When defect complex V_O + 2 H near the heterointerface of an amorphous La2O3 film on amorphous HfO2 (depth in a-HfO2 = 0.5 Å, relative to interface 1) is calculated with r2SCAN meta-GGA (remark: one site in one model; a lower structure may be missing; includes a wider rearrangement of the stack; not checked against measurements), the binding energy against dissociation into 2 free H atoms (positive = bound), with charge +2 conserved is 5.62 eV and the EB (positive = exothermic binding) from 2 atomic H, midgap EF in a-La2O3 is 5.62 eV.

When an S vacancy with added 2 H near the interface of amorphous HfO2 on monolayer MoS2 (1.5 Å into the monolayer MoS2 from interface 1) is calculated with HISS (remark: one site in one model; not checked against measurements), the binding energy against dissociation into 2 free H atoms (positive = bound), with charge -2 conserved is 4.27 eV.